* Sc7CBr12 (13-41) (No. 146), outermost layer 3 Br (out of CBr12), subsurface Sc, 3 Sc, CBr9 (out of CBr12) and 3 Sc and, on the other side, outermost layer 3 Br (out of CBr12), subsurface 3 Sc, CBr9 (out of CBr12) and 3 Sc: r2SCAN+rVV10 average surface energy of the two slab faces 0.40 J/m2, mean surface stress (f_xx + f_yy)/2 (tension positive) -0.1 N/m
* Mg2Si2AsP3 (No. 5), V_As center: r2SCAN with HSE06 band edges unpaired-spin count for q = +3 0.00, unpaired-spin count for q = +2 1, unpaired-spin count for q = +1 0.00, unpaired-spin count for q = 0 1, unpaired-spin count for q = -1 0.00
* SrLaSbTe (R3m), Tb on La's site, in the growth that favours it most: r2SCAN+rVV10 with HSE06 band edges formation energy at the VBM for charge state 0 0.20 eV
* ZnInGaO4 (indium gallium zinc oxide) (No. 160), La_Ga center, growth conditions most conducive to defect formation: r2SCAN with HSE06 band edges formation energy (E_F = E_g/2) 2.30 eV
* AgScS2 (P-3m1), Cl on S's site: r2SCAN with HSE06 band edges (remark: further charges may be stable) ε(0/+1) − E_v 1.92 eV, E_c − ε(0/+1) 0.01 eV
* CuNbO3F (100) (No. 2), outermost layer F, subsurface CuNbO2, from the bulk band edges: hybrid DFT (HSE06) E_vac − E_CBM 4.76 eV
* Zr3Si0.25As0.75 (No. 86), substitutionally disordered alloy: DFT (r2SCAN) mean first-shell distance R for Zr–Si pairs 2.81 angstrom, mean first-shell distance R for Zr–As pairs 2.83 angstrom
* ScxTi1−xPd2In (x = 0.25) (No. 225), substitutionally disordered alloy: DFT (r2SCAN) mean first-shell distance R for Sc–Pd pairs 2.85 angstrom, mean first-shell distance R for Ti–Pd pairs 2.77 angstrom
* EuGa (C2/m), (001) surface, ending in Eu over Eu and 2 Ga: DFT (r2SCAN) outward displacement of the outermost Eu atoms relative to the slab centre -0.02 angstrom
* Ba2Cu2O3 (C2/m), (001) surface, ending in O over Ba: DFT (r2SCAN) (remark: The ionisation energy lies outside the usual range, so it may be wrong) energy of the lowest unoccupied surface state below the CBM 1.64 eV, half the trace of the surface stress tensor (tensile positive) -0.6 N/m
* Ca6Sb2AsP (No. 14), C_P center: r2SCAN+rVV10 with HSE06 band edges ε(−1/0) − E_v 0.77 eV, E_c − ε(−1/0) 0.92 eV
* CuxAg1−xGaS2 (x = 0.375) (No. 122), substitutionally disordered alloy: DFT (r2SCAN) mean first-shell distance R for Cu–S pairs 2.33 angstrom, mean first-shell distance R for Ag–S pairs 2.53 angstrom
* bixbyite scandium(III) oxide, Zr_Sc-H_i associate: PBE0 ε(0/+2) − E_v 3.83 eV, ε(−2/0) − E_v 5.87 eV
* AlN (aluminum nitride), C_N-Mg_Al associate: hybrid DFT (HSE06) binding energy (C_N^+1 + Mg_Al^-1 -> (C_N-Mg_Al)^0, isolated defects minus complex) 0.99 eV, binding energy (C_N^0 + Mg_Al^-1 -> (C_N-Mg_Al)^-1, isolated defects minus complex) 0.43 eV, binding energy (C_N^-1 + Mg_Al^-1 -> (C_N-Mg_Al)^-2, isolated defects minus complex) -0.96 eV
* Rb2HgSnTe4 (I-42m), (110) surface, ending in half a plane of Rb over Te: r2SCAN+rVV10 calculated surface band gap 0.80 eV
* Ba2CaWO6 (barium calcium tungstate) (No. 87), La_Ca center: r2SCAN with HSE06 band edges (remark: further charges may be stable) emission linewidth at 300 K for hole capture by the 0 charge state 0.62 eV